First-principles data

HSE06 run on 4H-SiC, complex formed by antisite Si on the C sublattice and a C vacancy, 4H polytype, charge -1, spin 1/2, on the quasi-cubic site of C and the quasi-cubic site of C, about C1 symmetry, nucleus: Si with 3 C at 1.90 to 1.97 Å, with the most spin (remark: the isotropic part lacks core polarization) finished: isotropic hyperfine interaction with the ²⁹Si nucleus = -391 MHz, axial spin-dipolar term b of the ²⁹Si A-tensor (A∥ = a_iso + 2b) = -29.9 MHz
DD-PBE0 on HSE06 geometries run on α-quartz SiO2 (space group P3_221), Ga atom occupying a Si lattice site, charge +1, spin 1, about C1 symmetry, nucleus: Si with 4 O at 1.58 to 1.69 Å, 1.69 Å from the atom with the most spin, the lower in isotropic coupling's size of 2 such (remark: HSE06, which gave the structure, may spread the hole too far; the isotropic part lacks core polarization) finished: isotropic hyperfine interaction with the ²⁹Si nucleus = 15.1 MHz, axial spin-dipolar term b of the ²⁹Si A-tensor (A∥ = a_iso + 2b) = 0.40 MHz
PBEsol on HSE06 geometries run on diamond cubic Si (space group Fd-3m), B on Si's site next to interstitial Si, charge 0, spin 1/2, about Cs symmetry, nucleus: Si with 4 Si at 2.34 to 2.35 Å, 3.48 Å from the atom with the most spin, mean of 2 alike (remark: this charge is never the stable one; the isotropic part lacks core polarization) finished: isotropic hyperfine interaction with the ²⁹Si nucleus = -19.5 MHz, axial spin-dipolar term b of the ²⁹Si A-tensor (A∥ = a_iso + 2b) = -2.55 MHz
HSE06 run on β-Si3N4 (space group P6_3/m), C atom occupying a N lattice site, charge 0, spin 1/2, on the N site with 3 Si at a mean 1.73 Å, about C3h symmetry, nucleus: Si with 3 N at 1.73 to 1.74 Å and 1 C at 1.81 Å, 1.81 Å from the atom with the most spin, mean of 3 alike (remark: the isotropic part lacks core polarization) finished: isotropic hyperfine interaction with the ²⁹Si nucleus = 37.4 MHz, axial spin-dipolar term b of the ²⁹Si A-tensor (A∥ = a_iso + 2b) = -1.31 MHz
DD-PBE0 on HSE06 geometries run on zinc-blende SiGe, Cu atom occupying a Si lattice site, an ordered alloy, charge -2, spin 1/2, about Cs symmetry, nucleus: Si with 4 Ge at 2.41 Å, 2.41 Å from the atom with the most spin, mean of 2 alike (remark: the isotropic part lacks core polarization) finished: isotropic hyperfine interaction with the ²⁹Si nucleus = -13.9 MHz, axial spin-dipolar term b of the ²⁹Si A-tensor (A∥ = a_iso + 2b) = -3.09 MHz
PBEsol on HSE06 geometries run on sinoite (Si2N2O), antisite N on the O sublattice, charge +1, spin 1, about Cs symmetry, nucleus: Si with 1 O at 1.62 Å and 3 N at 1.71 to 1.74 Å, 4.17 Å from the atom with the most spin, mean of 2 alike (remark: HSE06, which gave the structure, may spread the hole too far; the isotropic part lacks core polarization) finished: isotropic hyperfine interaction with the ²⁹Si nucleus = -3.32 MHz, axial spin-dipolar term b of the ²⁹Si A-tensor (A∥ = a_iso + 2b) = -0.37 MHz